First-principles data

Compound, System, Functional, Remark, Result
hydrogenated amorphous silicon carbon nitride (SiCN:H) with 21 at.% H (model composition Si46N32C26H28), "reaction Si-H + H2O → Si-OH + H2 of one molecule with one Si-H bond, at one 1.49 Å bond picked for a low transition state and for a low product, with the attacked Si bonded to 1 H and 3 N, and the leaving H to 1 Si, at the transition state", r²SCAN+rVV10, the glass is a bond-switching model, Bader charge of the attacked Si 3.06 e; Bader charge of the leaving H -0.59 e; Bader charge of the molecule's O -1.37 e; Bader charge of the transferred H 0.53 e
hydrogenated amorphous silicon carbon nitride (SiCN:H) with 39 at.% H (model composition Si36N22C28H54), "reaction Si-N + HF → Si-F + H-N of one molecule with one Si-N bond, at one 1.77 Å bond picked for a low transition state, with the attacked Si bonded to 1 H and 3 N, and the leaving N to 1 H and 2 Si at angles of 114° and 126° to the bond, in the product", r²SCAN+rVV10, the glass is a bond-switching model, Bader charge of the attacked Si 3.02 e; Bader charge of the leaving N -1.60 e; Bader charge of the molecule's F -0.88 e; Bader charge of the transferred H 0.43 e
hydrogenated amorphous silicon carbide (SiC:H) with 42% H (modelled as Si40C44H60), "reaction Si-C + HF → Si-F + H-C of one molecule with one Si-C bond, at one 1.89 Å bond picked as typical, with the attacked Si bonded to 4 C, and the leaving C to 2 H and 2 Si at angles of 105°, 107° and 115° to the bond, in the product", r²SCAN+rVV10, the glass is a bond-switching model, Bader charge of the attacked Si 2.86 e; Bader charge of the leaving C -0.61 e; Bader charge of the molecule's F -0.90 e; Bader charge of the transferred H -0.04 e
organosilica glass (SiCOH) with Si:CH3 = 3:2 (model composition Si27C18O45H54), "reaction Si-O + HCl → Si-Cl + H-O of one molecule with one Si-O bond, saddle-point configuration for one bond chosen for a low-lying TS, originally 1.65 Å long, with target Si attached to 3 O and 1 C and departing O to 2 Si at 127° relative to the bond", r²SCAN+rVV10, the glass is a bond-switching model, Bader charge of the attacked Si 3.04 e; Bader charge of the leaving O -1.53 e; Bader charge of the molecule's Cl -0.74 e; Bader charge of the transferred H 0.66 e
amorphous Si-O-C network in which 9% of the atoms are C and none are H (model stoichiometry Si42C10O64), "reaction Si-O + H2 → Si-H + H-O of one molecule with one Si-O bond, at the saddle point for breaking a typical 1.61 Å bond between the Si under attack (4 O neighbors) and the leaving O (2 Si neighbors, bond angle 129°)", r²SCAN+rVV10, the glass is a bond-switching model; the attacked bond doesn't fully break, Bader charge of the attacked Si 3.21 e; Bader charge of the leaving O -1.52 e; Bader charge of the molecule's attacking H -0.59 e; Bader charge of the transferred H 0.54 e
Si4O5N2 with an amorphous structure, "reaction Si-O + NH3 → Si-NH2 + H-O of one molecule with one Si-O bond, in the activated complex formed at one typical bond 1.61 Å long, with 3 O and 1 N around the attacked silicon and 2 Si around the outgoing oxygen at 149° to the bond", r²SCAN+rVV10, a learned potential made the glass, Bader charge of the attacked Si 3.19 e; Bader charge of the leaving O -1.50 e; Bader charge of the molecule's N -1.57 e; Bader charge of the transferred H 0.66 e
carbon-bridged OSG (SiCOH) with bridging CH2:O = 1:3 (model Si32C16O48H32), "reaction Si-O + HCl → Si-Cl + H-O of one molecule with one Si-O bond, at one 1.63 Å bond picked for a low product, with the attacked Si bonded to 3 O and 1 C, and the leaving O to 2 Si at an angle of 148° to the bond, at the transition state", r²SCAN+rVV10, the glass is a bond-switching model, Bader charge of the attacked Si 3.03 e; Bader charge of the leaving O -1.48 e; Bader charge of the molecule's Cl -0.74 e; Bader charge of the transferred H 0.64 e
amorphous SiO2, "reaction Si-O + HBr → Si-Br + H-O of one molecule with one Si-O bond, at one 1.62 Å bond picked for a low product, with the attacked Si bonded to 4 O, and the leaving O to 2 Si at an angle of 143° to the bond, before the molecule comes", r²SCAN+rVV10, a learned potential made the glass, Bader charge of the attacked Si 3.26 e; Bader charge of the leaving O -1.62 e
amorphous Si36O75H6 cell representing SiO2 with one OH per six silicon atoms, "reaction Si-O + NH3 → Si-NH2 + H-O of one molecule with one Si-O bond, with the unreacted molecule near a typical 1.62 Å bond between the Si to be attacked (4 O neighbors) and the leaving O (2 Si neighbors, bond angle 137°)", r²SCAN+rVV10, the glass is a bond-switching model, Bader charge of the attacked Si 3.27 e; Bader charge of the leaving O -1.63 e; Bader charge of the molecule's N -1.21 e; Bader charge of the transferred H 0.44 e
non-crystalline SiOCN with 11 atom % H (represented by Si40O40N18C10H14), "reaction Si-C + H2 → Si-H + H-C of one molecule with one Si-C bond, at one 1.98 Å bond picked for a low product, with the attacked Si bonded to 3 O and 1 C, and the leaving C to 2 H and 2 Si at angles of 101°, 102° and 140° to the bond, at the transition state", r²SCAN+rVV10, the glass is a bond-switching model; other bonds change too, Bader charge of the attacked Si 3.13 e; Bader charge of the leaving C -1.15 e; Bader charge of the molecule's attacking H -0.39 e; Bader charge of the transferred H 0.07 e
methyl-terminated OSG (SiCOH) with Me/Si = 1.0 (Si22C22O33H66 cell), "reaction Si-O + HBr → Si-Br + H-O of one molecule with one Si-O bond, at one 1.64 Å bond picked for a low transition state, with the attacked Si bonded to O at 1.61, O at 1.64, O at 1.64 and C at 1.84 Å, and the leaving O to 2 Si at an angle of 127° to the bond, with the molecule beside it, before it reacts", r²SCAN+rVV10, the glass is a bond-switching model, Bader charge of the attacked Si 3.15 e; Bader charge of the leaving O -1.62 e; Bader charge of the molecule's Br -0.28 e; Bader charge of the transferred H 0.26 e
7 at.% F-doped silica glass (SiOF) modeled as Si36F8O68, "reaction Si-O + H2O → Si-OH + H-O of one molecule with one Si-O bond, local environment of one typical 1.62 Å bond before the molecule approaches: 4 O around the attacked Si, 2 Si around the departing O, with a 135° bond angle at the latter", r²SCAN+rVV10, the glass is a bond-switching model, Bader charge of the attacked Si 3.26 e; Bader charge of the leaving O -1.63 e
Si30C10O55H30 model of organosilicate glass (SiCOH) with a methyl-to-silicon ratio of 1:3, "reaction Si-CH3 + HF → Si-F + CH4 of one molecule with one Si-CH3 bond, transition state of attack on Si (linked to 3 O, 1 C) with C leaving (linked to 3 H, 1 Si, at 110°/110°/112° to the bond), for one representative linkage of 1.83 Å", r²SCAN+rVV10, the glass is a bond-switching model, Bader charge of the attacked Si 3.22 e; Bader charge of the leaving C -0.74 e; Bader charge of the molecule's F -0.79 e; Bader charge of the transferred H 0.47 e
"Si-rich hydrogenated amorphous silicon nitride (a-SiN:H, 13 at.% H, Si52N56H16 supercell)", "reaction Si-H + H2O → Si-OH + H2 of one molecule with one Si-H bond, at one 1.49 Å bond picked for a low transition state and for a low product, with the attacked Si bonded to 2 H and 2 N, and the leaving H to 1 Si, with the molecule beside it, before it reacts", r²SCAN+rVV10, the glass is a bond-switching model, Bader charge of the attacked Si 2.90 e; Bader charge of the leaving H -0.66 e; Bader charge of the molecule's O -1.28 e; Bader charge of the transferred H 0.60 e
amorphous Si2N2O, "reaction Si-O + HF → Si-F + H-O of one molecule with one Si-O bond, at one 1.61 Å bond picked as typical, with the attacked Si bonded to 3 O and 1 N, and the leaving O to 2 Si at an angle of 122° to the bond, in the product", r²SCAN+rVV10, a learned potential made the glass; the attacked bond doesn't fully break, Bader charge of the attacked Si 3.22 e; Bader charge of the leaving O -1.54 e; Bader charge of the molecule's F -0.88 e; Bader charge of the transferred H 0.65 e